Calculated properties

| compound | case | functional | remark | E_seg relative to a substitutional site in bulk Si (negative if bound) [eV] |
|---|---|---|---|---|
| As substituting for Si at the Σ5 (210)[001] symmetric tilt grain boundary in diamond-cubic Si | substituting for Si on the boundary plane, charge +1, one solute atom per 0.99 nm² | r²SCAN | not checked against measurements; no finite-size charge correction | -0.08 |